Q: What does LDA give for BaTiO₃ in the perovskite structure with 1 Bi and 1 Sc substituting for Ba and Ti, respectively, per 8 f.u. (one quasi-random cell, stress-free) (remark: not checked against measurements)?
A: The E − 0.875 E(perovskite BaTiO₃) − 0.125 E(perovskite BiScO₃) is 32.3 meV per formula unit.